Simulation summary

compound	space group	case	functional	remark	result
gallium arsenide	-	B at the Ga position paired with H at an interstitial site (B_Ga–H_i), charge 0, C3v symmetry, atom: the defect's H, with 1 B as neighbours	r²SCAN	-	on-site force constant along the stiffest axis (all other atoms fixed) 14.3 eV/Å²; second-largest eigenvalue of the single-atom Hessian (all other atoms frozen) 2.17 eV/Å²; lowest eigenvalue of the single-atom Hessian (all other atoms frozen) 2.17 eV/Å²; EZP(H) − EZP(D) in the harmonic approximation 62 meV
alpha-Al2O3	R-3c	Br on O's site, net spin 1 μB at charge +2 and 0 μB at charge +1, in a metastable form at charge +1	DD-r2SCAN	one charge is never the lowest (negative U); such values missed their lab check	PL band width W(0 K) for electron capture by the +2 state 0.75 eV
6-cation-layer unsupported (112) slab of anatase TiO2 (space group I41/amd)	-	adsorbate density 2 H2O/29 Å² on each face	HSE06 on r2SCAN+rVV10 geometries	not checked against measurements; these methods wrongly put other TiO2 phases below rutile	total energy referenced to the bulk P42/mnm rutile phase and isolated H2O molecules (T = 0 K) -155.4 meV per cation; ΔE_bulk of the parent crystal vs. rutile (P42/mnm) -91.7 meV per cation
clean Co(0001)	-	reaction MoO2Cl2 → MoOCl2* + O* at a full inhibitor layer of acetylacetone (enol) (bound by Hacac → C5H7O2* + ½ H2; 2.7 per nm²), supercell area 1.47 nm², p_gas = 10 Pa	transition-state theory on rev-vdW-DF2//r2SCAN+rVV10	not checked against measurements; from a constrained structure, not a true saddle; the adsorbed precursor is ionized, so this holds only at about one per cell; the inhibitors move aside, over an unknown barrier; the product can fall back, so it assumes a further step that takes 1 s; the top may be a constrained point on the way into the layer; with estimated vibrations	lg(r_net / s⁻¹) per site, competing pathways excluded, T = 250 °C -9.4; lg(r_net / s⁻¹) per site, competing pathways excluded, T = 400 °C -10.3; lg(r_net / s⁻¹) per site, competing pathways excluded, T = 550 °C -10.8